formula, system, functional, remark, result
free-standing (010) slab of monoclinic (P21/c) Hf0.5Zr0.5O2 with 6 cation layers, "Hf and Zr in alternate planes, with 2 H2O taken up on each face per 27 Å² cell", r²SCAN+rVV10, not checked against measurements, mean bond length of O bound to 3 cations (at the surface) 2.11 Å; mean Bader charge of O bound to 3 cations (at the surface) -1.31 e; mean bond length of OH bound to 1 cation (at the surface) 2.11 Å; mean Bader charge of OH bound to 1 cation (at the surface) -0.69 e; mean bond length of OH bound to 2 cations (at the surface) 2.14 Å; mean Bader charge of OH bound to 2 cations (at the surface) -0.68 e
free-standing (-101) slab of monoclinic (P21/c) HfO2 with 8 cation layers, with 1 × (O added as a peroxide) on each face per 35 Å² cell, r²SCAN+rVV10, not checked against measurements, mean bond length of O bound to 3 cations (at the surface) 2.09 Å; mean Bader charge of O bound to 3 cations (at the surface) -1.30 e; mean bond length of peroxide O bound to 1 cation (at the surface) 1.98 Å; mean Bader charge of peroxide O bound to 1 cation (at the surface) -0.56 e; mean bond length of peroxide O bound to 2 cations (at the surface) 2.23 Å; mean Bader charge of peroxide O bound to 2 cations (at the surface) -0.70 e
"t-ZrO2 (100) slab in vacuum (P42/nmc, 8 cation layers)", "indexed on a 3.6 × 3.6 × 5.2 Å cell, at +3% biaxial strain, bare", r²SCAN+rVV10, "not checked against measurements; the film left that phase as it relaxed, and what it became depends on the search", mean bond length of O bound to 3 cations (at the surface) 2.18 Å; mean Bader charge of O bound to 3 cations (at the surface) -1.31 e